Computed values

Crystal	Space group	Functional	Density of states within about 0.4 eV of the Fermi level [states/eV per atom]
Zr₃Ti₃Ge₂P	P-62m	optB88-vdW	0.519